Calculated properties

Task: estimate the r2SCAN result for a Ga atom (bonded to 4 O; 3.77 Å from the defect) at an O vacancy (charge +2; the missing O was bonded to 1 In, 1 Ga and 1 Zn; nearest metals Ga at 2.0 Å, Zn at 2.1 Å, In at 2.3 Å, Ga at 2.6 Å and Ga at 3.3 Å) in low-density amorphous InGaZnO$_4$ (5.53 g/cm³) (remark: such values missed their lab check; a learned potential made the glass; includes a lasting rearrangement of the glass).
Answer: gallium-71 quadrupolar coupling C_Q -16.6 MHz and EFG asymmetry parameter η 0.04